{"compound": "ScAl₃", "space_group": "Pm3̄m", "system": "L1_2 structure, uniaxial compression along [100], all other stress components relaxed", "method": "DFT-r2SCAN", "distance between the Al-Sc neighbours that the load stretches most (at 0% compressive strain) [Å]": 2.887, "distance between the Al-Sc neighbours that the load stretches most (at 0.8% compressive strain) [Å]": 2.891, "distance between the Al-Sc neighbours that the load stretches most (at 2% compressive strain) [Å]": 2.897, "distance between the Al-Sc neighbours that the load stretches most (at 4% compressive strain) [Å]": 2.910, "distance between the Al-Sc neighbours that the load stretches most (at 6% compressive strain) [Å]": 2.925, "distance between the Al-Sc neighbours that the load stretches most (at 8% compressive strain) [Å]": 2.944}